Computed values

[DFT (r2SCAN)] fluorine substituting for oxygen in amorphous InGaZnO4 with a low density of 4.75 g/cm³, O site coordinated by one Ga (1.88 Å), one Zn (2.01 Å) and two In (2.26, 2.45 Å) in the pristine host, Fermi level at CBM, relative to ½F2 and ½O2 (remark: a learned potential made the glass; not checked against measurements; one site in one model; includes a lasting rearrangement of the glass): defect formation energy, q = +1 = -1.02 eV
[r2SCAN+rVV10] polar orthorhombic (Pca21) Hf0.5Zr0.5O2 with Zn on 3.12% of the cation sites and compensating vacancies on 1.56% of the O sites, (001) film at -2% biaxial strain, one quasi-random Zr16Hf15ZnO63 cell, uniform polarization reversal with the polar and spacer layers swapping roles (remark: this method missed its lab check; real films switch at far lower fields): forward intrinsic coercive field (maximum-slope estimate from the switching path) = 12.7 MV/cm, intrinsic coercive field from the maximum slope of the switching path, backward = 10.9 MV/cm
[rev-vdW-DF2//r2SCAN+rVV10] HBr on the fully Ge–H terminated Ge(111) surface, undissociated, 0.80 molecules/nm² (remark: not checked against measurements): adsorbate binding energy Eb (more negative = stronger binding) = -0.15 eV
[DFT (LDA)] wurtzite Al0.75Sc0.25N alloyed with Zn and Si at 4.17% and 4.17% of the cation sites, respectively, zero stress, single Al32Sc12Si2Zn2N48 SQS, homogeneous polarization switching via the nonpolar h-BN-like phase (remark: the same calculation in r2SCAN+rVV10 missed its lab check; real films switch at far lower fields): forward intrinsic coercive field (maximum-slope estimate from the switching path) = 13.7 MV/cm, intrinsic coercive field from the maximum slope of the switching path, backward = 13.7 MV/cm